Simulation summary

perovskite-phase BaZrO<sub>3</sub> with 1 lanthanum and 1 sodium co-substituted for barium in every 8 formula units (lowest-energy configuration found, zero stress, space group P-4m2, pseudocubic axes with a ≤ b ≤ c) was studied in r2SCAN+rVV10 (remark: not checked against measurements), where its cell length a equals 4.154 Å, its b-axis length equals 4.154 Å, its c lattice parameter equals 4.178 Å, its cell volume per formula unit equals 72.10 Å3 and its average cation–anion–cation bond angle between linked octahedra equals 165.2 degrees.

The band of the rock of CH3 bonded to Ir (2 modes per cell) at the reacting site before the step Me* → CH2* + H* (earlier: Me is adsorbed alone) on adsorbate-free Ir(111) (1.0 nm² supercell) was studied in PBEsol (remark: not checked against measurements), where its IR intensity per cell with the field normal to the surface equals 0.0 km/mol.

Within ωB97M-V/C-PCM//B3LYP-D4, the reaction Sn(CH<sub>3</sub>)(OH)<sub>2</sub>-OSn(OH)<sub>2</sub>CH<sub>3</sub> + H<sub>3</sub>PO<sub>4</sub> (aqueous Sn–O cleavage, tin-oxo resist cluster model) (pathway with the entering group first bound to the metal, at 1 M etchant with 3 more explicit waters) (remark: this method missed its lab check; no saddle was found, so a constrained structure stands in for it; includes the metal's uptake of water; the metal may hold too few waters; forms with a further bridge, which can be much lower, were left out) is found to have a Gibbs free energy of TS2 (Sn–O bond cleavage) relative to the separated reactants at 25 °C of -33.5 kJ/mol.

A Ga atom (bonded to 4 O; 3.84 Å from the defect) at interstitial H (charge +1; as a hydroxyl; nearest metals Zn at 2.3 Å, Ga at 2.4 Å, Zn at 2.8 Å, Ga at 3.0 Å and Ga at 3.1 Å) in amorphous Ga-Zn-O with Ga:Zn = 2:1 was studied in r²SCAN (remark: such values missed their lab check; a learned potential made the glass), where its gallium-71 quadrupolar coupling C_Q equals -9.0 MHz and its asymmetry η<sub>Q</sub> of the quadrupole coupling tensor equals 0.57.

HF-induced Ge-Ge bond breaking in Ge(GeH<sub>3</sub>)(OH)F-GeH<sub>3</sub> (a germanium cluster model) in water (with 3 extra explicit water molecules and 1 M etchant, via an associative route) was studied in r2SCAN-D4/SMD//B3LYP-D4 (remark: this method missed its lab check; the change with temperature is unreliable; ωB97M-V's barriers for Ge and SiGe are far above those from measured etch rates), where its log10 of the pseudo-first-order Eyring rate constant per bond in s⁻¹ at 80 °C and 1 mol/L etchant equals -8.1.

Zn_Hf point defect close to the interface of amorphous HfO<sub>2</sub> on amorphous In<sub>3</sub>GaZn<sub>2</sub>O<sub>8</sub> (layer: amorphous In<sub>3</sub>GaZn<sub>2</sub>O<sub>8</sub>, distance from interface 1: 0.1 Å, bonded atoms: 6 O) was studied in HSE06 (remark: one site in one model; a metastable level; the glass itself may hold the carrier; involves a charge at which the stack's own anions bond to each other; this method missed its lab check), where its defect level (0/-1) above E<sub>V</sub> of a-In<sub>3</sub>GaZn<sub>2</sub>O<sub>8</sub> equals 1.83 eV, its E<sub>c</sub> − E(0/-1), amorphous In<sub>3</sub>GaZn<sub>2</sub>O<sub>8</sub> equals 0.43 eV, its defect level (0/-1) above E<sub>V</sub> of a-HfO<sub>2</sub> equals 2.25 eV and its E<sub>c</sub> − E(0/-1), amorphous HfO<sub>2</sub> equals 3.31 eV.

Cd diffusion via vacancies in MoSi<sub>2</sub> in I4/mmm (occupying the Si lattice site, associated with a missing Si atom) was studied in PBEsol on r2SCAN geometries (remark: not checked against measurements; activation energies built on it missed their lab check), where its in-plane migration barrier, (001) plane equals 0.78 eV, its upper bound on the migration barrier for three-dimensional diffusion equals 1.62 eV and its E<sub>saddle</sub>,max (solute hops) − E<sub>min</sub> (solute–vacancy pair) equals 0.39 eV.

The Hf-vacancy pair (Hf<sub>La</sub>–V<sub>La</sub>) in hexagonal La<sub>2</sub>O<sub>3</sub> in P-3m1 (charge -3, spin 1/2, about C1 symmetry, nucleus: La with 7 O at 2.32 to 2.76 Å, 6.77 Å from the atom with the most spin) was studied in r2SCAN on HSE06 geometries (remark: not fully relaxed; probably depends on the cell's size), where its net spin within the atom's Voronoi cell equals 0.007 electrons.

The perfect 0° (screw) dislocation in GaP in F-43m (b = 1/2⟨110⟩, ξ ∥ ⟨110⟩, most favourable core geometry identified, periodic array of dipoles with cores spaced 19 Å) was studied in dielectric-dependent r2SCAN hybrid on r2SCAN geometries (remark: the same calculation in HSE06 missed its lab check), where its HOMO position above bulk E<sub>v</sub>, bulk bandgap 2.35 eV equals 0.14 eV.

Within optB86b-vdW on r2SCAN geometries, Mo diffusion via vacancies in AuAl<sub>2</sub> in Fm-3m (occupying the Al lattice site, associated with a missing Al atom) (remark: the same calculation in r2SCAN missed its lab check; may not be converged with the cell's size; a moment differs between the k-meshes) is found to have an extrinsic diffusion activation energy (fixed vacancy concentration) of 1.11 eV.

Within transition-state theory on r2SCAN+rVV10, a single V adatom on Rh(100) (remark: this method missed its lab check on barriers; the program warned about an electronic state) is found to have a hopping rate per path in the easiest direction at 25 °C of 0.0040 s⁻¹, a hopping rate per path in the easiest direction at 100 °C of 4.3 s⁻¹, a hopping rate per path in the easiest direction at 250 °C of 12000 s⁻¹ and a hopping rate per path in the easiest direction at 400 °C of 990000 s⁻¹.

the aqueous cleavage of the Si-F bond of Si(OH)3-F by water (no further explicit waters, etchant at 1 mol/L, associative path) was studied in r2SCAN-D4/SMD//B3LYP-D4 (remark: this method missed its lab check; the change with temperature is unreliable), where its decadic logarithm of the Eyring–Polanyi rate per bond in s⁻¹ at 80 °C in neat water equals -6.7 and its decadic logarithm of the Eyring–Polanyi rate per bond in s⁻¹ at 160 °C in neat water equals -4.0.

The nearest metal to an H on metal at an O vacancy holding one H (charge +1) in amorphous Ga-Zn-O with Ga:Zn = 5:1 was studied in LAK ΔSCF on r2SCAN geometries (remark: not checked against measurements; a learned potential made the glass; without the cell's charged background, about 0.2 eV higher per unit of positive charge; some sites include a lasting rearrangement of the glass), where its Ga 2p XPS binding-energy shift from the element's average in the defect-free film (mean over 24 Ga-occupied sites) equals 0.06 eV, its minimum Ga 2p core-level binding-energy shift over 24 Ga sites (relative to the Ga mean in the defect-free film) equals -0.69 eV and its XPS binding-energy shift of Ga 2p from the gallium average in the defect-free film (highest value among 24 sites where the probed atom is Ga) equals 0.64 eV.

a regular Al-O bond near the interface of Al2O3 on As-terminated In0.5Ga0.5As(001) (1.7 Å into the amorphous Al2O3 from interface 1, the upper As-terminated (001) face of In0.5Ga0.5As against Al2O3, total charge 0, reaction: Al-O + H2 → Al-H + H-O) was studied in RPBE (remark: one path at one site in one model; may include a change elsewhere in the stack; not checked against measurements), where its IS energy referenced to the separated reactants, neutral site and gas-phase H<sub>2</sub> equals 1.29 eV, its transition-state energy, E<sub>TS</sub>, with the bare neutral site and H<sub>2</sub> in the gas phase as the energy zero equals 2.13 eV and its E<sub>FS</sub> − E(site⁰) − E(H<sub>2</sub>, gas) equals 0.82 eV.

Within LDA, polar orthorhombic (Pca21) HfO2 with Sc on 3.12% of the cation sites and V on 3.12% of the cation sites (stress-free, one quasi-random Hf30ScVO64 cell, uniform polarization reversal with the polar and spacer layers swapping roles) (remark: the same calculation in r2SCAN+rVV10 missed its lab check; another path to the same state is lower; real films switch at far lower fields) is found to have an intrinsic coercive field from the maximum slope of the switching path, forward of 19.2 MV/cm and an intrinsic coercive field for backward switching, from the steepest slope of the energy path of 19.6 MV/cm.

Within TASK on r2SCAN geometries, the P-4m2 phase of InAlP<sub>2</sub> with zinc substituted for 3.12% of its indium atoms (3.4×10²⁰ dopants per cm³) (non-SOC calculation, ordered alloy host at its undoped r2SCAN lattice constants, periodic neutral impurity array) (remark: the same calculation in HSE06 missed its lab check) is found to have a Drude effective mass for an equal density of holes in the rigid bands of the undoped host of 0.580 m0 and an unscreened plasma energy E<sub>p</sub> for an equal density of holes in the frozen band structure of the undoped crystal of 0.899 eV.

a PbTiO<sub>3</sub>(001) thin-film capacitor (polar tetragonal P4mm phase) with Ru-terminated RuAl(001) electrodes at zero bias (short circuit) (16 cation planes thick, ending in TiO2 below and PbO above, CsCl-type RuAl strained to fit the film, abrupt single-domain model, polarized away from the top interface, at the interface that the polarization points toward) was studied in r2SCAN+rVV10 (remark: not checked against measurements; the electrode is strained by up to 8.0%), where its areal density of O(film)–Ru(electrode) contacts equals 13.3 per nm², its minimum O(film)–Ru(electrode) interatomic distance d<sub>min</sub> equals 2.13 Å, its average contact length d<sub>avg</sub> from oxygen in the film to ruthenium in the electrode equals 2.13 Å, its areal density of Ti(film)–Ru(electrode) contacts equals 26.6 per nm², its minimum Ti(film)–Ru(electrode) interatomic distance d<sub>min</sub> equals 2.69 Å and its average contact length d<sub>avg</sub> from titanium in the film to ruthenium in the electrode equals 2.69 Å.

Within r2SCAN+rVV10 on rescaled r2SCAN geometries, interstitial B (B<sub>i</sub>) diffusion in ZrSi<sub>2</sub> in Cmcm (host Si pushed off its site and replaced by B in the relaxed initial state) (remark: not checked against measurements; an unconverged hop may be higher) is found to have an E<sub>m</sub> in the (010) plane (w/o ZPE) of 1.23 eV and a migration energy E<sub>m</sub> within the (010) plane including r2SCAN ZPE of 1.22 eV.

the AlHCl* → AlH* + Cl* step on the (101) face of Al/Cu-terminated θ-CuAl<sub>2</sub> was studied in r2SCAN+rVV10//rev-vdW-DF2 (remark: the same calculation in rev-vdW-DF2 missed its lab check), where its forward activation barrier from the adsorbed reactant equals 0.32 eV.

An O atom (bonded to 1 In and 3 Zn; 2.52 Å from the defect) at interstitial H (charge -1; as H on metal; nearest metals Zn at 1.6 Å, Zn at 1.7 Å, In at 3.0 Å, Zn at 3.0 Å and In at 3.1 Å) in amorphous In-Zn oxide (In:Zn = 1:3) was studied in LAK on r2SCAN geometries (remark: such values missed their lab check; a learned potential made the glass; the structure isn't a minimum in HSE06; usually not the lowest form at this charge), where its ¹⁷O QCC (C_Q) equals -0.33 MHz.

Os on Ga's site in beta-Ga2O3 in C2/m (charge +1, spin 1, on the Ga site with 6 O at a mean 2.00 Å, about Cs symmetry, nucleus: Ga with 6 O at 1.91 to 2.16 Å, 3.14 Å from the atom with the most spin, mean of 2 alike) was studied in PBEsol on HSE06 geometries, where its ⁶⁹Ga quadrupolar coupling constant C<sub>Q</sub> equals 12.0 MHz and its net spin within the atom's Voronoi cell equals 0.010 electrons.

interstitial O near the interface of SiO2 on Si0.75Ge0.25(001) strained to Si (1.8 Å into the Si0.75Ge0.25 from interface 1, bonded to 2 Si at charge 0, bonded to 2 Si at charge -2, Fermi level at the VBM of Si0.75Ge0.25, against O2 molecules) was studied in HISS (remark: one site in one model; the defect moves or rebonds away from this site; not checked against measurements), where its defect formation energy in charge state 0 equals -4.07 eV.

Interstitial Nb in Ti5Si3 in P63/mcm was studied in r²SCAN (remark: not checked against measurements; it pushes an atom of Ti off its site), where its dissolution energy of Nb, referenced to bulk Nb equals 2.98 eV.

Within LDA, anatase TiO<sub>2</sub> with boron replacing 3 of the titanium atoms and 1 boron interstitial in every 16 formula units (energetically most favorable arrangement found, stress-free cell (P1), referred to ideal anatase axes with a ≤ b, mechanically clamped single-domain response at 0 K) (remark: the same calculation in r2SCAN+rVV10 missed its lab check) is found to have a large-signal ε<sub>r</sub> (E ∥ a, ±1 MV/cm) of 31.4, an a-axis polarisation induced by a field of 1 MV/cm in the less polarisable sense of 2.67 μC/cm2, an energy-storage density W at E = 1 MV/cm (E ∥ a, stiffer sense) of 1.33 J/cm³, a P(1 MV/cm) − P(0) along a in the softer sense of 2.72 μC/cm2 and an energy stored per unit volume at 1 MV/cm along a, in the more easily polarised sense of 1.36 J/cm³.

Ru(CH2CHCHCH2)(PhEt) adsorbed on Ru(0001) precovered with 7.5 NH per nm² (1.59 nm² cell, PhEt: ethylbenzene) was studied in RPBE//rev-vdW-DF2 (remark: the same calculation in rev-vdW-DF2 missed its lab check on clean surfaces; an adsorbate's ring lies on the surface, and has nearly left its metal; the layer has a lower arrangement that the search missed), where its ΔE<sub>ads</sub> (negative for stable adsorption) equals 1.97 eV.

a ferroelectric o-phase (Pca21) Hf<sub>0.5</sub>Zr<sub>0.5</sub>O<sub>2</sub> (001) layer between two grounded Ta-terminated TaN (111) contacts (8 cation planes thick, ordered alloy, rock-salt TaN strained to fit the film, abrupt single-domain model, polarization counted from cubic fluorite, with 1/2 O added and 1/2 H added for each outermost cation at its top interface, polarized toward the top interface) was studied in spin-polarized r2SCAN+rVV10 on geometries relaxed without spin (remark: not checked against measurements; an electrode reconstructed; an electrode reconstructed in the reference capacitor; includes any change in the interface's reconstruction), where its interface hydroxylation energy per OH relative to the stoichiometric interface, from O<sub>2</sub> and H<sub>2</sub> at 0 K, uncorrected equals -5.46 eV per OH added.

the reaction CoCp(CO)2* → CoCp(CO)* + CO* on Si-terminated CoSi2(111) precovered with 8.1 Cl per nm² (1.49 nm² surface supercell) was studied in harmonic transition-state theory on rev-vdW-DF2 (remark: this method missed its lab check on clean surfaces' barriers; the surface itself rearranges; may be too fast, as any rise to the separated fragments isn't counted), where its log10 of the forward rate coefficient in s⁻¹ at 200 °C equals -2.8, its log10 of the forward rate coefficient in s⁻¹ at 300 °C equals 0.0, its log10 of the forward rate coefficient in s⁻¹ at 400 °C equals 2.0 and its log10 of the probability of reaction per impinging gas molecule at 300 °C, provided the layer does not block it equals -13.0.

Within harmonic transition-state theory on RPBE//rev-vdW-DF2, the reaction Ni(Me-amd)2* + O* → Ni(Me-amd)* + CH3NC(CH3)(O)NCH3* on Ni(111) (Me-amd: N,N'-dimethylacetamidinate) (remark: only an estimate, as no saddle converged) is found to have a log10 of the forward rate coefficient in s⁻¹ per surface site at 200 °C, for unit coverages of the reactants of -13.5, a log10 of the forward rate coefficient in s⁻¹ per surface site at 300 °C, for unit coverages of the reactants of -8.8, a log10 of the forward rate coefficient in s⁻¹ per surface site at 400 °C, for unit coverages of the reactants of -5.5 and a common logarithm of the rate constant of the back reaction in s⁻¹ per site, at 300 °C and unit coverages of -3.7.

Within HISS, a Hf monovacancy (V<sub>Hf</sub>) in HfZrO<sub>4</sub> in Pc (total magnetic moment 0 μB for q = -2 and 1 μB for q = -3, metastable configuration at q = -3) (remark: a lower electronic state was found; one charge is never the lowest (negative U); from an extrapolated curve; such values missed their lab check) is found to have a ΔE<sub>rel</sub> at q = -3, initial geometry q = -2 of 5.02 eV.

An O atom (bonded to 1 Ga and 3 Zn; 3.63 Å from the defect) at interstitial H (charge +1; as a hydroxyl; nearest metals Ga at 2.3 Å, Ga at 2.3 Å, Zn at 2.4 Å, Ga at 2.7 Å and Zn at 3.0 Å) in amorphous Ga-Zn oxide (Ga:Zn = 1:1) was studied in r²SCAN (remark: not checked against measurements; a learned potential made the glass; includes a lasting rearrangement of the glass; without the cell's charged background, about 0.2 eV higher per unit of positive charge; with the core hole its sign may differ), where its initial-state O 1s core-level binding energy shift relative to the O average in the defect-free film equals 0.38 eV and its O 1s binding energy shift in the initial-state approximation, relative to the same atom without the defect equals 0.13 eV.

A freestanding (0001) thin film (t = 1.19 nm) of Co in P6<sub>3</sub>/mmc (6 layers of atoms, upper face decorated with ordered chlorine adatoms at an areal density of 9.6 nm⁻²) was studied in r2SCAN on rescaled PBEsol geometries, where its largest local magnetic moment on any atom equals 1.89 μB, its lowest signed atom-resolved magnetic moment (positive along the largest moment) equals 0.06 μB and its summed site magnetic moments Σm_i per 13-atom cell equals 22.04 μB.

the gas-phase TS of MoOCl<sub>4</sub> + SiH<sub>3</sub>OSiOSiH<sub>3</sub> → MoO(SiCl(OSiH<sub>3</sub>)<sub>2</sub>)Cl<sub>3</sub> (singlet path; second reactant: a molecular model of a twofold Si, which is a silylene; surface modeled: silica) was studied in ωB97X-D3(BJ), where its magnitude of ν<sub>imag</sub> equals 126 cm-1 and its Hirshfeld fragment charge (first reactant) equals -0.09 e.